Calculated properties

At the PET-MAD-S 1.6 (machine-learned potential) level, CdSnSeTe (space group P4/mmm) shows a formation energy of -0.42 eV per atom. At the DFT-PBE level, InAu$_{3}$O$_{2}$ (space group Cmme) (remark: doubtful: it includes the strain energy of another functional's geometry) shows a formation energy of -0.09 eV per atom.